Simulation summary

BEEF-vdW gives TaVCrRu (P4mm, no. 99) a ΔEf of -0.25 eV/atom. MS0 predicts that VNO (P2_1/c, no. 14) (remark: doubtful: it includes the strain energy of another functional's geometry) has a ΔEf of -1.41 eV/atom. r2SCAN-L predicts that RbRhSe2 (R-3m, no. 166) has a ΔEf of -0.80 eV/atom. PET-MAD-S 1.6 (machine-learned potential) predicts that Li2AuAs (Cmcm, no. 63) has a ΔEf of -0.64 eV/atom. RPA@r2SCAN gives HfOsIrAl (F-43m) a ΔEf of -0.85 eV/atom. HSE gives HfZrCu (P4/mmm, no. 123) a ΔEf of -0.13 eV/atom. HSE gives HgZn5S4Te2 (Cm, no. 8) a ΔEf of -0.68 eV/atom. GGA-PBEsol predicts that ordered In0.25Al0.75P (I-42m, no. 121) has a ΔEf of -0.48 eV/atom. rVV10 predicts that ordered Ga0.75Al0.25N (Pmm2, no. 25) (remark: doubtful: it includes the strain energy of another functional's geometry) has a ΔEf of -0.75 eV/atom. Experimentally, CdSnAs2 (I-42d) has a formation enthalpy of -60.7 kJ/mol. vdW-DF2 gives CdSnAs2 (P-4m2) a ΔEf of -0.10 eV/atom. SCAN+rVV10 gives MgMoSe4 (C2/c) a ΔEf of -0.51 eV/atom. GGA-PBEsol predicts that Co3Al2Ge2 (Immm, no. 71) has a ΔEf of -0.40 eV/atom. PET-OMat-S (machine-learned potential) predicts that InAl3N3As (R3m, no. 160) has a ΔEf of -0.55 eV/atom. PET-OMat-S (machine-learned potential) gives Fe2Pt (Fd-3m, no. 227) a ΔEf of -0.08 eV/atom. vdW-DF2 predicts that CuSiP2 (I-42d) has a ΔEf of -0.14 eV/atom. rVV10 gives ZnPb3O4 (Pmm2, no. 25) a ΔEf of -1.20 eV/atom. LAK gives Heusler MgNi2In (Fm-3m) a ΔEf of -0.12 eV/atom. r²SCAN gives ordered Sn0.625Si0.375 (Cm, no. 8) a ΔEf of 0.14 eV/atom. PET-MAD-S 1.6+D3(BJ) (machine-learned potential) gives Cd2HgZn3S6 (P3m1) a ΔEf of -0.83 eV/atom. DFT-LDA gives Co4Pt5 (I4/mmm) (remark: doubtful: it includes the strain energy of another functional's geometry) a ΔEf of -0.03 eV/atom. r²SCAN gives RhAsSe (P2_13, no. 198) a ΔEf of -0.67 eV/atom. r²SCAN gives HfW2NbSi4 (Pm, no. 6) a ΔEf of -0.35 eV/atom. GGA-PBEsol gives KLaPo2 (P6_3/mmc, no. 194) a ΔEf of -1.19 eV/atom. DFT-LDA predicts that SrBeSbH (P3m1, no. 156) has a ΔEf of -0.71 eV/atom. optPBE-vdW predicts that HgSc2SeTe3 (P1) has a ΔEf of -0.81 eV/atom. optB86b-vdW gives V6SnSb (Pm-3, no. 200) (remark: doubtful: it includes the strain energy of another functional's geometry) a ΔEf of -0.15 eV/atom. r2SCAN+SOC predicts that ZrGe5Ta2C2 (I4/mmm) has a ΔEf of 0.86 eV/atom. GGA-PBEsol gives inverse spinel magnesium orthostannate (Imma, no. 74) a ΔEf of -2.34 eV/atom. r2SCAN+rVV10 gives TaNiCo4 (F-43m) a ΔEf of -0.05 eV/atom. rVV10 predicts that ZrWSe2Te2 (P3m1, no. 156) has a ΔEf of -0.48 eV/atom. mBEEF gives BeCu2GeTe4 (I-42m, no. 121) (remark: doubtful: it includes the strain energy of another functional's geometry) a ΔEf of -0.21 eV/atom. mBEEF gives Zr2PtSi2 (P4/mbm, no. 127) a ΔEf of -1.07 eV/atom.